Simulation summary

PBEsol ΔSCF on r2SCAN geometries gives an Al atom (bonded to 4 O at 1.75 to 1.88 Å and 1 H at 1.80 Å; bonded to the added H; 2.8 Å into the amorphous Al2O3 from the electrode's outer plane) at H on O's site (1.5 Å into the amorphous Al2O3 from the electrode's outer plane) in a stack of amorphous Al2O3 between W(110) electrodes with 6.2 more O per nm² (remark: atoms' shifts narrowly missed their lab check; one small model of the interface; the stack has a lower, rebuilt form; includes a wider rearrangement of the stack; atoms move off their sites; the frozen core made Al's shifts 12% off in test molecules) a core-level Al 2p binding-energy shift (relative to the same atom without the defect) of -0.25 eV, an initial-state part of the Al 2p shift (relative to the same atom without the defect) of 0.01 eV and a final-state (screening) part of the Al 2p shift (relative to the same atom without the defect) of -0.26 eV.